DFT results

Cd2MgHg2ZnS6 (space group Cm)
functional: PBEsol
remark: without LO-TO splitting
top optical phonon: 352 cm-1

Cd1 O6 Pb1 Te1 (space group P312, No. 149)
functional: PBEsol
mean electron mass: 0.18 m_e

B2 C8 Hg1 N8 (space group P3̄m1, No. 164)
functional: rVV10
volume: 16.6 Å³/atom

Ce2 O2 Se1 (space group P3̄m1, No. 164)
functional: AM05+U
net moment: 0.40 μB/atom